DFT results

Crystal	Space group	Theory	Result
triclinic RbHg2RuBr8	P-1, No. 2	r2SCAN+rVV10	fully spin-polarised energy range at the top of the valence band 0.26 eV; absolute difference between majority- and minority-spin CBM energies 0.91 eV
tetragonal La2CoIr4As3	P-4m2, No. 115	r2SCAN	ΔE_f -0.79 eV per atom
cubic WRu2Be	Fm-3m, No. 225	r2SCAN	W 5d electron count per atom (filled states) 4.5; band center ε_5d − E_F of occupied W states -4.07 eV; Ru 4d electron count per atom (filled states) 7.3; band center ε_4d − E_F of occupied Ru states -3.25 eV
orthorhombic Tl2CdBr4	Pbam, No. 55	r2SCAN+rVV10	VB1–VB2 splitting 0.00 eV
monoclinic Ga(SO4)F	C2/c, No. 15	r2SCAN	conduction-band effective mass 0.50 mₑ
rhombohedral TlLaIn2Cl6	R3, No. 146	HSE06	calculated band gap E_g 3.75 eV
orthorhombic SrZn5	Cmcm, No. 63	r2SCAN	color coordinate L* 83; color coordinate a* -5; yellowness (b*) 1; C* 5
tetragonal K2VBr2Cl4	I4/m, No. 87	r2SCAN+U+rVV10	calculated E_g (direct) 0.94 eV
tetragonal Y2MgAu4Si3	P-4m2, No. 115	r2SCAN	color coordinate L* 75; color coordinate a* -1; yellowness (b*) -3; C* 3
monoclinic Fr2Tl3Br5	C2/m, No. 12	r2SCAN+rVV10 shifted to the HSE06 gap	lowest photon energy with direct absorption coefficient α_dir ≥ 1 μm⁻¹ 3.72 eV; calculated optical absorption onset relative to E_g 0.12 eV; lowest photon energy with direct absorption coefficient α_dir ≥ 10 μm⁻¹ 4.30 eV; direct contribution to the absorption coefficient at 589 nm 0.00 per μm; limiting efficiency of a 0.5-micrometre-thick solar cell based on the direct absorption spectrum 0.5 %
monoclinic SrCuVTe3	P2_1/m, No. 11	r2SCAN+rVV10	absolute local spin moment on V including SOC 2.27 μB; net spin moment μ_S from a spin-orbit calculation 2.16 μB per formula unit
orthorhombic Pt3Cu3Al2	Pmmm, No. 47	r2SCAN	R at λ = 450 nm 55 %; R at λ = 550 nm 58 %; R at λ = 633 nm 63 %; R at λ = 650 nm 64 %